Computed values

1. Cd$_{6}$SSe$_{3}$Te$_{2}$ (space group Pm, #6), substitutional Bi on the Te site (site 1 of 2), 1 in 8: GGA-PBEsol (remark: doubtful) net spin magnetisation per cell 0.248 μ_B, maximum local spin moment 0.054 μ_B
2. LiCrBr4, neutral Cr vacancy in a sheet, 36-atom cell: r²SCAN net spin magnetisation per cell 12 μ_B, maximum local spin moment 2.963 μ_B
3. LaPtRhGe$_{2}$, (100) slab, about 8 Å thick (on the ordered crystal's own axes), with Ru for the outermost Pt: HSE D(E) averaged from about 0.2 eV below to about 0.2 eV above E$_{F}$ 0.304 states/eV per atom
4. SiBiTe$_{3}$, 2D sheet: r²SCAN CBM depth below vacuum 3.9 eV
5. CaAu$_{4}$Ag$_{2}$(101) (space group I4/mmm, #139), 12.8 Å film: HISS (remark: doubtful: it includes the strain energy of another functional's geometry) surface energy 0.9 J m⁻²
6. ordered GaTe$_{0.5}$Se$_{0.375}$S$_{0.125}$ (space group P1, #1), substitutional Si on the Ga site (site 3 of 8), 1 in 16: LDA (remark: doubtful) net spin magnetisation per cell 0.327 μ_B, maximum local spin moment 0.081 μ_B
7. TiPt$_{12}$In$_{3}$ (space group P4/mmm, #123), neutral Pt vacancy (site 3 of 5), 32-atom cell, from the pure elements: LDA (remark: doubtful: it includes the strain energy of another functional's geometry) formation energy E$_{f}$ 1.8 eV
8. Ti$_{3}$Cu (space group Pm$\bar{3}$m, #221): GGA-PBEsol D(E) averaged from about 0.4 eV below to about 0.4 eV above E$_{F}$ 1.463 states/eV per atom